Simulation summary

[r2SCAN on r2SCAN+rVV10 geometries] hydroxylated monoclinic HfO2(001), with 7.6 bridging OH per nm², reacted F2 (split into 2 × F (on Hf)), coverage 0.95 per nm² (remark: other products may be lower): shift of the vacuum level by the adsorbate (relative to the adsorbate-free surface) = 0.24 eV
[HSE06 ΔSCF on r2SCAN+rVV10 geometries] OH-terminated amorphous SiO₂ (4.1 OH nm⁻²), Zr atom (in C6H16N2Zr; bonded to 2 N, and to 2 O of the surface) of the adsorbed product of the step O-H* + O-Zr(NEtMe)3* → (O)2Zr(NEtMe)2* + HNEtMe (earlier: Zr(NEtMe)4 binds at O-H and loses NEtMe as HNEtMe), adsorbed at an areal density of 0.69/nm² (remark: not checked against measurements; one small patch, and a learned potential made the glass; the surface is metastable, as it has a lower form; the product may have lower forms; less sure for a transition metal in a compound): core-level Zr 3d5/2 binding-energy shift (relative to Zr bonded to 4 N in gaseous Zr(NEtMe)4) = 1.53 eV
[r2SCAN+rVV10] initially bare α-Al2O3(1-102), after replacing 8.2 O per nm² by S, 1.22 nm² cell (remark: a rebuilt layer, which a real surface needn't reach): number of broken back bonds in the cell = 23